Calculated properties

With rev-vdW-DF2, we obtain for an ordered monolayer of the carboxylic acid C3H6O2 (R-COOH → RCOO* + H*, R = ethyl, H* on a surface anion) on bare m-HfO2(-111) surface (Γ = 4.58 molecules nm⁻², 2/cell) (remark: not checked against measurements) a reaction energy per molecule (from the uncoated surface and the gas, negative if favourable) of -2.14 eV and a reaction energy per area (from the uncoated surface and the gas, negative if favourable) of -9.8 eV/nm².